{"formula": "Nb2Pt3", "sg": "I4/mmm", "xc": "HSE", "energy of formation [eV per atom]": -0.69}
{"formula": "Ti6Hf2NbIn3", "sg": "Cmmm", "xc": "MACE-MPA-0 (machine-learned potential)", "energy of formation [eV per atom]": -0.11}
{"formula": "Ba7CaCd2", "sg": "No. 1", "xc": "r²SCAN", "density of states within about 0.4 eV of the Fermi level [states/eV per atom]": 1.189, "highest zone-centre vibration of the computed cell [cm⁻¹]": 119.5, "energy of mixing from Ca4Cd and Ba4Cd in the I4/m structure [meV/atom]": 9.237}
{"formula": "TaPd2", "sg": "No. 71", "case": "-0.75% uniaxial strain along [001]", "xc": "r²SCAN", "lowest optical phonon at the zone centre (negative if imaginary) [cm⁻¹]": 118.1}
{"formula": "InGa3P3Sb", "sg": "No. 156", "case": "+1.6% biaxial strain in the (11-20) plane", "xc": "PET-OMat-S (machine-learned potential)", "remark": "without LO-TO splitting", "top optical phonon [cm⁻¹]": 336}
{"formula": "Sc2Se2Te", "sg": "No. 71", "xc": "PBEsol on HSE06 bands + spin-orbit coupling", "electron mobility at 300 K (mean over directions) [cm²/(V s)]": 56.36, "hole mobility at 300 K (mean over directions) [cm²/(V s)]": 200.8}
{"formula": "AuPd2In", "sg": "No. 123", "xc": "GGA-PBEsol", "lowest optical phonon at the zone centre (negative if imaginary) [cm⁻¹]": 101.0, "resistivity from phonons at 300 K (in the basal plane) [μΩ cm]": 10.55, "resistivity from phonons at 300 K (along c) [μΩ cm]": 7.094, "electron-phonon coupling constant λ": 0.119, "electrons' mean free path at 300 K [nm]": 27.75}
{"formula": "BaAg2Se2", "sg": "I4/mmm", "xc": "r²SCAN", "volume [Å³ per atom]": 25.0}